Within HSE06, Pb3ZnSTe2Se (space group Pm) is found to have an electron band mass of 0.26 m0.
Within MS2, K2Cu2Si3C (space group I4mm) is found to have an electron band mass of 0.45 m0.
Within HSE06, a two-dimensional structure of palladium selenite (space group C2/m) (1 layer) is found to have an electron band mass of 0.72 m0.
Within rev-vdW-DF2, beryllium selenide (space group P-3m1) is found to have an electron band mass of 0.49 m0.
W2SnS5Te (space group Cm) was studied in vdW-DF-C09 (remark: doubtful: the gap is so narrow that the bands may be inverted), where its electron band mass equals 1.27 m0.
Within PBEsol, Mg4Zn2S4TeSe (space group Cm) is found to have an electron band mass of 0.20 m0.
Pb4SnTe5 (space group I4/mmm) was studied in r2SCAN+rVV10, where its electron band mass equals 0.15 m0.
Cs2SnBrI3 (space group Immm) was studied in rMS-RPBEl, where its electron band mass equals 0.16 m0.
Y4Si3GeO14 (space group P21) was studied in r2SCAN, where its electron band mass equals 0.63 m0.
A two-dimensional structure of ScInTe3 (space group Cmc21) (1 layer) was studied in LDA, where its electron band mass equals 0.29 m0.
Within r2SCAN, CuSnSbSe3 (space group P21/m) (remark: doubtful) is found to have an electron band mass of 0.23 m0.
SrYAgSTe2 (space group Cmcm) was studied in PBEsol, where its electron band mass equals 0.51 m0.
AgS2TaO7 (space group Cmcm) was studied in rev-vdW-DF2 (remark: doubtful), where its electron band mass equals 2.15 m0.
Within r2SCAN, BaSrSi (space group F-43m) is found to have an electron band mass of 1.15 m0.
Li6Sn2SiF18 (space group P3) was studied in HSE06, where its electron band mass equals 0.92 m0.
CsTiTe2 (space group C2/c) was studied in BEEF-vdW (remark: doubtful), where its electron band mass equals 1.75 m0.
Within r2SCAN, ordered YAgSe0.25S0.75Te (space group Cm) is found to have an electron band mass of 0.61 m0.
ordered In0.25Al0.75P0.5Sb0.5 (space group R3m) was studied in PBEsol, where its electron band mass equals 0.11 m0.
SrYAuSe3 (space group P21/m) was studied in r2SCAN+D3(BJ), where its electron band mass equals 0.26 m0.
Within r2SCAN, Ga2SSeTe (space group Cm) is found to have an electron band mass of 0.22 m0.
CdZn4S4Se (space group I-4m2) was studied in MS-B86bl, where its electron band mass equals 0.16 m0.
Within r2SCAN, BiGaO3 (space group Pmc21) is found to have an electron band mass of 0.43 m0.
Ga2AlAsP2 (space group C2221) was studied in PBEsol, where its electron band mass equals 0.34 m0.
LuTaO4 (space group I41/a) was studied in r2SCAN (remark: doubtful), where its electron band mass equals 2.05 m0.
cesium tetrafluoroarsenate(III) (space group C2) was studied in PBEsol, where its electron band mass equals 1.47 m0.
SrAc2S2H4 (space group I4/mmm) was studied in r2SCAN+SOC, where its electron band mass equals 0.85 m0.
ordered AgAl0.25In0.25Ga0.5S2 (space group C2/m) was studied in PBEsol (remark: doubtful), where its electron band mass equals 0.37 m0.
Within r2SCAN, ordered CaPb2Te0.5Se1.5S (space group Pmm2) is found to have an electron band mass of 0.23 m0.
Within PBEsol, MgZn5GeO8 (space group Immm) is found to have an electron band mass of 0.24 m0.
B4As3P (space group P63mc) was studied in PBEsol, where its electron band mass equals 0.31 m0.
Within r2SCAN, a two-dimensional structure of Hf2ZrS4Se2 (space group C2) (1 layer) (remark: doubtful) is found to have an electron band mass of 0.44 m0.
KTl2F7 (space group Cmmm) was studied in r2SCAN, where its electron band mass equals 0.44 m0.